formula & symmetry & theory & cell volume per atom [A^3/atom] \\
\hline
V4CuNi3 & Fmm2 & DFT (PBEsol) & 12 \\